tetragonal La2Fe2Al (P4/mbm, No. 127) by r2SCAN meta-GGA -> perceptual lightness L* 81, a* coordinate in CIELAB color space 0.00, CIE b* 4, CIELAB chroma C* 4